According to r²SCAN, the (0001) surface of Tb2Ag2Zn15 in R-3m (remark: on the TbZn3 side of (0001), C next to Tb, H to Tb and Zn) has a r2SCAN E_act for CH₄_ads dissociation of 1.31 eV, a r2SCAN CH₄(g) dissociative chemisorption barrier of 1.077 eV and an ETS(CH₄ dissociation, r²SCAN) of 1.08 eV.
According to r²SCAN, MnCuZn6 in P4/mmm has an atomic volume of 14 Å3/atom.
At the r²SCAN+rVV10 level, Sc₂InSe in No. 194 (face: (1 0 5)) shows a relative area of the {105} form in the equilibrium morphology of 2.7 %.
At the r²SCAN level, LuGaN₂ (210) in No. 33 shows a surface energy of 1.6 J m⁻².
At the r²SCAN level, Zr₄Ta₂C₅ in No. 164 shows an atomic volume of 13 Å3/atom.
At the r²SCAN level, UCoAl4 in P-62m shows a maximum on-site magnetic moment of 2.04 μB, a spontaneous magnetization of 0.00 T, an absolute DOS spin polarization at EF of 0.00 % and a FM stabilisation energy against the most favourable competing order of -15 meV per magnetic atom.
According to HSE06, MgBe2Se3 in Cc has a ΔEf of -1.0 eV/atom.
At the r²SCAN level, YO in R-3m shows a ΔEf of -3.1 eV/atom.
According to the study of doping limits (r²SCAN+rVV10, against HSE06's band edges), ZnBe₂S₃ in No. 36 has a p-type doping limit relative to the valence band maximum of -0.53 eV and an upper limit of the Fermi level under n-type doping, measured down from the CBM of 1.33 eV.
According to r²SCAN, Ba₃FeN₃ in No. 176 has a ΔEf of -0.7 eV/atom.
At the r²SCAN level, Ba₂₄Sr₁₁ZrO₃₆ in No. 47 shows a ΔEf of -2.8 eV/atom.
According to r²SCAN+rVV10, CuIn₁₅Sb₈P₈ in No. 5 has an atomic volume of 29 Å3/atom.